First-principles data

## Ti5NbO12 [C2/m, no. 12]
r2SCAN+U results
plasma energy: 1.69 eV
Fermi-surface rms average of vF: 1.99 ×10⁵ m/s
ρ0λ product: 37.5 ×10⁻¹⁶ Ω m²
lowest Drude plasma frequency: 1.51 eV
Drude plasma energy (maximum over directions): 1.79 eV
electrical resistivity times electron mean free path (ρ·λ) for transport along the best axis: 32.9 ×10⁻¹⁶ Ω m²

## TiRh5P [P4/mmm, no. 123]
DFT-r2SCAN results
plasma energy: 4.77 eV
Fermi-surface rms average of vF: 4.92 ×10⁵ m/s
ρ0λ product: 11.7 ×10⁻¹⁶ Ω m²
lowest Drude plasma frequency: 4.64 eV
Drude plasma energy (maximum over directions): 5.03 eV
electrical resistivity times electron mean free path (ρ·λ) for transport along the best axis: 10.7 ×10⁻¹⁶ Ω m²